Computed values

unimolecular rate theory on CCSD(T)//PBE0-D3(BJ) predicts that gaseous CH2CHNCH2 (at 10 Pa with 100 Pa N2 as the bath gas) (remark: the same calculation in ωB97M-V missed its lab check on main-group rates; faster routes may be missing) has a log10 of an upper bound on the total one-step unimolecular decomposition rate in s⁻¹ (100 °C) of -31.7, a log10 of an upper bound on the total one-step unimolecular decomposition rate in s⁻¹ (200 °C) of -21.2, a log10 of an upper bound on the total one-step unimolecular decomposition rate in s⁻¹ (300 °C) of -14.4, a log10 of an upper bound on the total one-step unimolecular decomposition rate in s⁻¹ (400 °C) of -9.8 and a temperature at which an upper bound on the total one-step unimolecular decomposition rate reaches 0.01 s⁻¹ of 705 °C.